Computed values

Formula, Symmetry, Theory, Result
tetragonal Zr8Cu3Zn intermetallic, P4/mmm, r2SCAN meta-GGA, average Bader volume per Zr atom 18.7 Å^3; average Bader volume per Cu atom 19.9 Å^3; average Bader volume per Zn atom 21.1 Å^3
monoclinic Dy3Si2O6Cl5, C2/m, r2SCAN meta-GGA, average Bader volume per Dy atom 14.5 Å^3; average Bader volume per Si atom 2.7 Å^3; average Bader volume per O atom 15.9 Å^3; average Bader volume per Cl atom 31.8 Å^3
monoclinic Cu3Ga3Te4Se2, Cc, r2SCAN+rVV10, average Bader volume per Cu atom 16.3 Å^3; average Bader volume per Ga atom 17.0 Å^3; average Bader volume per Te atom 35.5 Å^3; average Bader volume per Se atom 29.4 Å^3
tetragonal AcSF, P4/nmm, r2SCAN meta-GGA, average Bader volume per Ac atom 22.0 Å^3; average Bader volume per S atom 28.5 Å^3; average Bader volume per F atom 12.7 Å^3
tetragonal Rh2InSn intermetallic, I4/mmm, r2SCAN meta-GGA, average Bader volume per Rh atom 17.8 Å^3; average Bader volume per In atom 14.8 Å^3; average Bader volume per Sn atom 16.3 Å^3
monoclinic Pd2VSe3 (palladium vanadium selenide), P21/m, r2SCAN+rVV10, average Bader volume per Pd atom 17.8 Å^3; average Bader volume per V atom 9.8 Å^3; average Bader volume per Se atom 24.1 Å^3
rhombohedral Nb3V3Rh2 intermetallic, R32, r2SCAN meta-GGA, average Bader volume per Nb atom 15.2 Å^3; average Bader volume per V atom 11.5 Å^3; average Bader volume per Rh atom 21.0 Å^3
orthorhombic BaMgH4 (barium magnesium hydride), Cmcm, r2SCAN meta-GGA, average Bader volume per Ba atom 26.0 Å^3; average Bader volume per Mg atom 5.8 Å^3; average Bader volume per H atom 12.3 Å^3